Simulation summary

Q: What does HSE06 on r2SCAN geometries give for a Zn atom (bonded to 4 O; 3.13 Å from the defect) at an O vacancy (charge +2; the missing O was bonded to 2 In and 1 Ga; nearest metals Ga at 1.7 Å, In at 2.5 Å, In at 2.7 Å, Zn at 3.1 Å and In at 3.4 Å) in InGaZnO4 in a low-density amorphous state at 4.75 g/cm³ (remark: such values missed their lab check; a learned potential made the glass)?
A: The ⁶⁷Zn C_Q is 22.6 MHz.